With DFT-PBEsol, we obtain for α-iron disilicide a density of states within about 0.2 eV of the Fermi level of 0.403 states/eV per atom and a mean Fermi velocity of 2.462 10⁵ m/s.
With DFT (r2SCAN), we obtain for HfTiRuN₃ (I4mm, #107) (lattice parameters set to HfTiNbN₃ values) a density of states within about 0.2 eV of the Fermi level of 0.268 states/eV per atom, a Drude plasma energy (mean over directions) of 4.681 eV, a Drude plasma energy (in the basal plane) of 5.536 eV, a Drude plasma energy (along c) of 2.107 eV, a resistivity times mean free path, ρλ (mean over directions) of 14.89 10⁻¹⁶ Ω m² and a resistivity times mean free path, ρλ (in the basal plane) of 10.75 10⁻¹⁶ Ω m².